Calculated properties

Al-terminated NiAl(100) with subsurface interstitial F, F coverage of 1.5 atoms/nm², most favorable site 2.15 to 4.3 Å beneath the surface by rev-vdW-DF2 => frozen-host frequency of the lowest-lying of the three vibrational modes of the fluorine atom 268 cm⁻¹, second lowest of the three F normal-mode frequencies in a rigid host 291 cm⁻¹, highest of the three vibrational frequencies of F (host atoms fixed) 413 cm⁻¹
wurtzite AlN [P63mc], Cr on Al's site, net spin 4 μB at charge -1 and 5 μB at charge -2 by DD-r2SCAN (remark: such values missed their lab check) => vertical emission energy for radiative electron capture at charge state -1 0.23 eV, vertical optical ionization energy, electron to the conduction band, initial charge state -2 1.76 eV, vertical luminescence energy for valence-band hole capture, initial defect charge -2 4.89 eV, vertical photoionisation energy for hole release from charge state -1 6.42 eV
the reaction RhO(Cp)* → Rh(Cp)* + O* on Rh(100) by RPBE//rev-vdW-DF2 (remark: a bond is so stretched that an adsorbate may be little more than its pieces; the barrier may be far too high, as the path may not begin at the reactant's lowest pose) => ETS − EIS, with the adsorbed reactant as initial state 0.83 eV
Al(CH3CH(CH2)CH3)2(ads) + CuCl(ads) → Al(CH3CH(CH2)CH3)2Cl(ads) + Cu(ads) on η2-CuAl(001) with mixed Al/Cu termination, axes b < c < a by RPBE//rev-vdW-DF2 => Ea relative to separately adsorbed reactants 0.34 eV
amorphous In-Ga-Zn oxide (In:Ga:Zn = 4:1:1), In atom (bonded to 6 O; 3.68 Å from the defect) at interstitial H (charge -1; as a hydroxyl; nearest metals In at 2.6 Å, In at 2.7 Å, In at 2.7 Å, In at 3.0 Å and In at 3.1 Å) by HSE06 on r2SCAN geometries (remark: such values missed their lab check, which had only other elements; a learned potential made the glass; it may ionize in a larger cell; metals trap two of the electrons, and in HSE06 such forms are almost never as stable as charge +1) => indium-115 quadrupolar coupling C_Q -79 MHz
amorphous In-Ga-Zn oxide (In:Ga:Zn = 2:1:2), Ga atom (bonded to 4 O at 1.80 to 1.89 Å) (the 2nd highest in coupling of 3 such), defect-free, quenched sample 6 by r2SCAN meta-GGA (remark: such values missed their lab check; a learned potential made the glass; the sign means little, as η is near 1) => ⁷¹Ga quadrupole coupling constant (C_Q) 15.5 MHz, electric-field-gradient (EFG) asymmetry η 0.97
otherwise H-terminated diamond (111) surface, reaction NH3(g) → NH2* + H* (dissociative adsorption) at two neighbouring top atoms (bare C and bare C), in-plane supercell area 0.88 nm² by rev-vdW-DF2//r2SCAN+rVV10 (remark: r2SCAN+rVV10 missed its lab check on barriers; a spin crossing wasn't calculated; its electronic state is in doubt) => activation barrier relative to the adsorbed state 0.43 eV, reverse reaction barrier 3.54 eV
polar orthorhombic (Pca21) Hf0.5Zr0.5O2 with K on 6.25% of the cation sites and compensating vacancies on 4.69% of the O sites, unstressed, one Hf15Zr15K2O61 special quasi-random structure, single-domain, long axis labelled 1, positive 3 along the polarization relative to the fluorite parent phase by r2SCAN meta-GGA (remark: not checked against measurements; a more distorted form of the stress-free polar phase is lower) => elastic stiffness constant C11 335 GPa, elastic stiffness constant C22 325 GPa, elastic stiffness constant C33 334 GPa, elastic stiffness constant C23 113 GPa, elastic stiffness constant C13 104 GPa, elastic stiffness constant C12 127 GPa